DFT results

With DFT-PBEsol, we obtain for Re$_3$V$_3$Pt$_2$ [P-6m2] a cell volume per atom of 14.1 A^3/atom.

Calculations on SiC [P3m1] (-1.5% biaxial strain in the (10-10) plane) with GFN1-xTB (tight binding) yield a m$_h$* (harmonic average over directions) of 0.844 m_e, an energy relative to the unstrained structure of 7.381 meV per atom and an average in-plane stress (σ$_{xx}$ + σ$_{yy}$)/2 (tensile > 0) of -7.096 GPa. When unstrained SiC (4H, P63mc) is measured, the hole mass is 1 m_e (density-of-states).